crystal  space group  case  functional  ¹⁴N nuclear quadrupole coupling constant [MHz]  local spin population from Voronoi analysis [electrons]
β-Si3N4  P63/m  Pt on Si's site, charge -1, spin 1/2, about C1 symmetry, nucleus: N with 2 Si at 1.71 to 1.72 Å and 1 Pt at 2.04 Å, 2.04 Å from the atom with the most spin  r2SCAN on HSE06 geometries  -3.65  0.032
wurtzite GaN  P63mc  interstitial H next to interstitial N, charge +1, spin 1/2, about C1 symmetry, nucleus: N with 1 H at 1.03 Å, 1 N at 1.34 Å and 2 Ga at 1.97 to 1.99 Å, part of the defect, 1.34 Å from the atom with the most spin  r2SCAN on HSE06 geometries  2.96  0.165